Computed values

r2SCAN+rVV10 gives Ge [P6122] a weighted surface energy γ̄ (Wulff shape) of 1.11 J/m², a percentage of total facet area from the dominant form in the equilibrium morphology of 39 %, a flatness of the Wulff polyhedron of 1, an elongation ratio of the Wulff shape of 1.15, a degree of sphericity of the equilibrium crystal habit of 0.96 and an energy of formation for a particle 5 nanometres in size of 0.271 eV per atom. As measured, Ge (Fd-3m) has a surface energy of 1.06 J/m² ({111} implied).
DFT-r2SCAN gives Ti7InB12Sb [P3m1] a weighted surface energy γ̄ (Wulff shape) of 0.41 J/m², a percentage of total facet area from the dominant form in the equilibrium morphology of 91 %, a flatness of the Wulff polyhedron of 19.54, an elongation ratio of the Wulff shape of 1 and a degree of sphericity of the equilibrium crystal habit of 0.31.
r2SCAN+rVV10 gives Zn5Al [P63/mmc] (face: (0 0 1)) a weighted surface energy γ̄ (Wulff shape) of 0.87 J/m², a flatness of the Wulff polyhedron of 1.04, an elongation ratio of the Wulff shape of 1, an energy of formation for a particle 5 nanometres in size of 0.133 eV per atom and an area fraction of {0001} facets in the Wulff shape of 29 %.
DFT-r2SCAN predicts that the hafnium tantalum lead boride HfTa<sub>3</sub>PbB<sub>4</sub> [Immm] has a weighted surface energy γ̄ (Wulff shape) of 0.66 J/m², a percentage of total facet area from the dominant form in the equilibrium morphology of 82 %, a flatness of the Wulff polyhedron of 8.1, an elongation ratio of the Wulff shape of 1.21 and a degree of sphericity of the equilibrium crystal habit of 0.47.
r2SCAN+rVV10 gives Ba4 Cl1 N2 [R-3m] a weighted surface energy γ̄ (Wulff shape) of 0.36 J/m², a flatness of the Wulff polyhedron of 1.1, an elongation ratio of the Wulff shape of 1, a degree of sphericity of the equilibrium crystal habit of 0.87 and an energy of formation for a particle 5 nanometres in size of -1.127 eV per atom.
r2SCAN+U predicts that Cr1 O6 Sb2 [P-3] has a weighted surface energy γ̄ (Wulff shape) of 0.84 J/m², a percentage of total facet area from the dominant form in the equilibrium morphology of 46 % and an elongation ratio of the Wulff shape of 1.
DFT-r2SCAN gives Ba2Zr2Al7Te [P-3m1] a weighted surface energy γ̄ (Wulff shape) of 0.82 J/m², a percentage of total facet area from the dominant form in the equilibrium morphology of 21 %, a flatness of the Wulff polyhedron of 1.44, an elongation ratio of the Wulff shape of 1, a degree of sphericity of the equilibrium crystal habit of 0.93 and an energy of formation for a particle 5 nanometres in size of -0.496 eV per atom.
DFT-r2SCAN gives Sb4 Sc1 Se4 Ta28 [P-42m] a weighted surface energy γ̄ (Wulff shape) of 0.88 J/m², a percentage of total facet area from the dominant form in the equilibrium morphology of 65 %, a flatness of the Wulff polyhedron of 3.89, an elongation ratio of the Wulff shape of 1, a degree of sphericity of the equilibrium crystal habit of 0.68 and an energy of formation for a particle 5 nanometres in size of -0.049 eV per atom.
r2SCAN+U predicts that the tungsten molybdenum oxide WMoO<sub>6</sub> [Pnma] (remark: with most of the surface rearranged) has a weighted surface energy γ̄ (Wulff shape) of 0.39 J/m², a percentage of total facet area from the dominant form in the equilibrium morphology of 46 %, a flatness of the Wulff polyhedron of 1.15, an elongation ratio of the Wulff shape of 2.77, a degree of sphericity of the equilibrium crystal habit of 0.78 and an energy of formation for a particle 5 nanometres in size of -1.964 eV per atom.
DFT-r2SCAN gives zinc difluoride [Pnma] a weighted surface energy γ̄ (Wulff shape) of 0.51 J/m², a percentage of total facet area from the dominant form in the equilibrium morphology of 26 %, a flatness of the Wulff polyhedron of 1.18, an elongation ratio of the Wulff shape of 1.17, a degree of sphericity of the equilibrium crystal habit of 0.93 and an energy of formation for a particle 5 nanometres in size of -2.497 eV per atom.
DFT-r2SCAN predicts that brannerite-type zinc metavanadate [C2/m] has a weighted surface energy γ̄ (Wulff shape) of 0.60 J/m², a percentage of total facet area from the dominant form in the equilibrium morphology of 31 %, a flatness of the Wulff polyhedron of 1.15, an elongation ratio of the Wulff shape of 1.17, a degree of sphericity of the equilibrium crystal habit of 0.88 and an energy of formation for a particle 5 nanometres in size of -2.273 eV per atom.
r2SCAN+rVV10 gives Ba3GeO [R-3c] a weighted surface energy γ̄ (Wulff shape) of 0.62 J/m², a percentage of total facet area from the dominant form in the equilibrium morphology of 50 %, a flatness of the Wulff polyhedron of 1.08, an elongation ratio of the Wulff shape of 1, a degree of sphericity of the equilibrium crystal habit of 0.93 and an energy of formation for a particle 5 nanometres in size of -1.408 eV per atom.
DFT-r2SCAN gives the strontium ruthenium oxide Sr<sub>3</sub>Ru<sub>4</sub>O<sub>16</sub> [P-4] (remark: with most of the surface rearranged) a weighted surface energy γ̄ (Wulff shape) of 0.35 J/m², a percentage of total facet area from the dominant form in the equilibrium morphology of 53 %, a flatness of the Wulff polyhedron of 1.45, an elongation ratio of the Wulff shape of 1, a degree of sphericity of the equilibrium crystal habit of 0.90 and an energy of formation for a particle 5 nanometres in size of -1.507 eV per atom.
DFT-r2SCAN gives hafnium dioxide [Pbca] a weighted surface energy γ̄ (Wulff shape) of 1.37 J/m², a percentage of total facet area from the dominant form in the equilibrium morphology of 53 %, a flatness of the Wulff polyhedron of 1.03, an elongation ratio of the Wulff shape of 1.03, a degree of sphericity of the equilibrium crystal habit of 0.91 and an energy of formation for a particle 5 nanometres in size of -3.661 eV per atom.
DFT-r2SCAN gives Al2 O9 Te3 [P6<sub>3</sub>/m] a weighted surface energy γ̄ (Wulff shape) of 0.37 J/m², a percentage of total facet area from the dominant form in the equilibrium morphology of 100 %, a flatness of the Wulff polyhedron of 1.37, an elongation ratio of the Wulff shape of 1, a degree of sphericity of the equilibrium crystal habit of 0.85 and an energy of formation for a particle 5 nanometres in size of -1.813 eV per atom.
r2SCAN+rVV10 predicts that Ag2 Cl2 Pt2 Sb4 Sr5 [R-3m] has a weighted surface energy γ̄ (Wulff shape) of 0.42 J/m², a percentage of total facet area from the dominant form in the equilibrium morphology of 66 %, a flatness of the Wulff polyhedron of 3.54, an elongation ratio of the Wulff shape of 1, a degree of sphericity of the equilibrium crystal habit of 0.70 and an energy of formation for a particle 5 nanometres in size of -1.199 eV per atom.
r2SCAN+rVV10 predicts that wurtzite zinc(II) oxide [P6<sub>3</sub>mc] has a weighted surface energy γ̄ (Wulff shape) of 1.52 J/m², a percentage of total facet area from the dominant form in the equilibrium morphology of 42 % and a flatness of the Wulff polyhedron of 1.
DFT-r2SCAN gives the tantalum aluminum carbide Ta<sub>3</sub>Al<sub>2</sub>C [P4<sub>1</sub>32] a weighted surface energy γ̄ (Wulff shape) of 2.59 J/m², a flatness of the Wulff polyhedron of 1, an elongation ratio of the Wulff shape of 1, a degree of sphericity of the equilibrium crystal habit of 0.98 and an energy of formation for a particle 5 nanometres in size of -0.235 eV per atom.
r2SCAN+rVV10 gives intermetallic NaSr<sub>2</sub>Zr<sub>5</sub>Zn<sub>14</sub> [R3m] a weighted surface energy γ̄ (Wulff shape) of 0.63 J/m², a percentage of total facet area from the dominant form in the equilibrium morphology of 73 %, a flatness of the Wulff polyhedron of 4.85, an elongation ratio of the Wulff shape of 1, a degree of sphericity of the equilibrium crystal habit of 0.62 and an energy of formation for a particle 5 nanometres in size of -0.150 eV per atom.
r2SCAN+U predicts that 2H-barium nickelate [P6<sub>3</sub>/mmc] has a weighted surface energy γ̄ (Wulff shape) of 0.89 J/m², a percentage of total facet area from the dominant form in the equilibrium morphology of 71 %, a flatness of the Wulff polyhedron of 1, an elongation ratio of the Wulff shape of 2.43, a degree of sphericity of the equilibrium crystal habit of 0.85 and an energy of formation for a particle 5 nanometres in size of -1.771 eV per atom.
DFT-r2SCAN gives Sr<sub>2</sub>(SeO<sub>4</sub>)<sub>2</sub>·H<sub>2</sub>O [P3<sub>1</sub>21] (remark: with most of the surface rearranged) a weighted surface energy γ̄ (Wulff shape) of 0.36 J/m², a percentage of total facet area from the dominant form in the equilibrium morphology of 78 %, a flatness of the Wulff polyhedron of 1, an elongation ratio of the Wulff shape of 2.06, a degree of sphericity of the equilibrium crystal habit of 0.82 and an energy of formation for a particle 5 nanometres in size of -1.625 eV per atom.
DFT-r2SCAN predicts that the yttrium zirconium nitride Y<sub>17</sub>Zr<sub>2</sub>N<sub>21</sub> [P4/mmm] has a weighted surface energy γ̄ (Wulff shape) of 0.56 J/m², a percentage of total facet area from the dominant form in the equilibrium morphology of 65 %, a flatness of the Wulff polyhedron of 3.8, an elongation ratio of the Wulff shape of 1, a degree of sphericity of the equilibrium crystal habit of 0.66 and an energy of formation for a particle 5 nanometres in size of -1.737 eV per atom.
DFT-r2SCAN gives Zr3Nb3CN5 [P4mm] a weighted surface energy γ̄ (Wulff shape) of 1.33 J/m², a percentage of total facet area from the dominant form in the equilibrium morphology of 65 %, a flatness of the Wulff polyhedron of 1.1, an elongation ratio of the Wulff shape of 1, a degree of sphericity of the equilibrium crystal habit of 0.81 and an energy of formation for a particle 5 nanometres in size of -1.288 eV per atom.
DFT-r2SCAN predicts that MgBeF4 [Cmcm] has a weighted surface energy γ̄ (Wulff shape) of 0.58 J/m², a percentage of total facet area from the dominant form in the equilibrium morphology of 50 %, a flatness of the Wulff polyhedron of 1.17, an elongation ratio of the Wulff shape of 1.07, a degree of sphericity of the equilibrium crystal habit of 0.93 and an energy of formation for a particle 5 nanometres in size of -3.585 eV per atom.